Calculated properties

Formula	Symmetry	Case	Method	Remark	Seebeck coefficient α for a doping density of 1e+18/cm³ at 600 K [uV/K]	Seebeck coefficient α for a doping density of 1e+19/cm³ at 600 K [uV/K]	Seebeck coefficient α for a doping density of 1e+20/cm³ at 600 K [uV/K]	Seebeck coefficient α for a doping density of 1e+21/cm³ at 600 K [uV/K]
zinc silicate-II	-	free holes	r²SCAN + SOC	The holes are so heavy that they may hop rather than move in bands, which the calculation assumes	856	658	460	261
Au₂SrO₄	I4₁/a	free carriers (electrons)	r²SCAN + SOC	-	-734	-535	-337	-143
thenardite (Na2SO4)	Fddd	holes	HSE06 + SOC	The holes are so heavy that they may hop rather than move in bands, which the calculation assumes	818	619	421	220
orthorhombic sodium tantalate	Pnma	free carriers (electrons)	HSE06 + SOC	-	-640	-444	-262	-112
Li2BaMg2Si2	R-3m	electrons	HSE06 + SOC	-	-38	-53	-129	-56
In₃ZnAsSe₄	P1	free holes	HSE06 + SOC	-	598	401	218	85
Al₂Ru	I4/mmm	free carriers (electrons)	r²SCAN + SOC	The undoped crystal's own electrons and holes change the coefficient by 10 μV/K or more up to 10²⁰ per cm³ at 300 K, up to 10²¹ at 600 K and up to 10²¹ at 900 K, and the second set's often at heavier doping and lower temperature too. Those values, of which some even have their sign reversed, hang on the overlap, and on giving electrons and holes the same relaxation time. HSE06 gives these bands a gap of 0.45 eV	51	47	-4	-149
SnS2	R-3m	electrons	r²SCAN + SOC	-	-638	-440	-247	-89